Calculations on NaCa2Ga2N2F (space group I4/mmm) with GGA-PBEsol yield a resistivity ρ at 300 K of 17 μΩ·cm.
Calculations on CsK7Br2 (space group #166) with r²SCAN yield a resistivity ρ at 300 K of 10 μΩ·cm.